Simulation summary

| Formula | System | Method | Remark | Core-level Cl 2p3/2 binding energy (from the vacuum level of the adsorbate-free surface, calibrated to one measured line) [eV] |
|---|---|---|---|---|
| clean m-HfO₂(001) | Cl atom (bonded to Cl, and to O and Hf of the surface) of intact adsorbed Cl2, adsorbate coverage of 0.95 per nm² | HSE06 ΔSCF on r2SCAN+rVV10 geometries | its lab check passed, but had no case like this; the surface is metastable, as it has a lower form; partly dissociated, with a bond stretched by over 18%; at best metastable, as a reacted form is lower; a bond of the surface opens; less sure, as electrons probably drifted into a level that the hole pulls down | 206.83 |
| amorphous SiO2 with 4.1 OH per nm² | Cl atom (in Cl4W; bonded to W; one of 4 alike) of the adsorbed product of the step O-H* + O-WCl5* → (O)2WCl4* + HCl (earlier: WCl6 binds at O-H and loses Cl as HCl), coverage 0.69 per nm² | PBEsol ΔSCF on r2SCAN+rVV10 geometries | its lab check passed, but had no case like this; one small patch, and a learned potential made the glass; the surface is metastable, as it has a lower form; the product may have lower forms; less sure, as electrons probably drifted into a level that the hole pulls down | 204.64 |
| β-Si₃N₄ (0001) facet functionalized with OH at 6.0/nm² and NH at 6.0/nm² | Cl atom (bonded to Si; one of 5 alike) of intact adsorbed Si2Cl6, adsorbate coverage of 0.67 per nm² | PBEsol ΔSCF on r2SCAN+rVV10 geometries | its lab check passed, but had no case like this; the surface is metastable, as it has a lower form; partly dissociated, with a bond stretched by over 18%; a bond of the surface opens | 205.24 |